initially unpassivated, dimerized silicon (100) in the buckled p(2×2) structure, after adsorbing 6.8 sulfur atoms per nm², removal of one surface atom as Si(g), 1.18 nm² supercell by r²SCAN+rVV10 (remark: not checked against measurements; a rebuilt layer, which a real surface needn't reach; an upper bound) → lowest removal energy found among the sites, with any ligands supplied by the surface 6.00 eV
4H-SiC(000-1) surface with every top C atom bearing one H, once 2.0 H/nm² have been adsorbed, removal of one surface atom as CH4(g), 0.98 nm² supercell by rev-vdW-DF2//r²SCAN+rVV10 (remark: not checked against measurements; a rebuilt layer, which a real surface needn't reach; an upper bound; on the hexagonally stacked one of this polytype's two terraces) → lowest removal energy found among the sites, with any ligands supplied by the surface 2.39 eV
tetragonal SrTiO3(001), SrO-ended, hydroxylated and restructured, bearing OH bridged between two Sr as well as lattice OH, with 1.7 OH nm⁻² replaced by F, removal of one surface atom as SrF2(g), 1.21 nm² supercell by RPBE//r²SCAN+rVV10 (remark: not checked against measurements; an upper bound) → lowest removal energy found among the sites, with any ligands supplied by the surface 3.11 eV
initially bare Rh(111), after adsorbing 8.0 N per nm², removal of one surface atom as Rh(g), 0.75 nm² cell by r²SCAN+rVV10 (remark: not checked against measurements; an upper bound; r2SCAN+rVV10's magnetism here may be an artefact) → lowest removal energy found among the sites, with any ligands supplied by the surface 6.91 eV
Ge(110) with a full top-site H termination (one H per top Ge atom) after adsorbing 8.8 H per nm², removal of one surface atom as GeH2(g), 1.36 nm² supercell by r²SCAN+rVV10 (remark: not checked against measurements; a rebuilt layer, which a real surface needn't reach; an upper bound) → lowest removal energy found among the sites, with any ligands supplied by the surface 2.29 eV
InP (110) surface, bare before adsorption, with 1.4 × 10¹⁴ I atoms/cm² adsorbed, removal of one surface atom as InI(g), 1.47 nm² supercell by r²SCAN+rVV10 (remark: not checked against measurements; an upper bound) → lowest removal energy found among the sites, with any ligands supplied by the surface 2.85 eV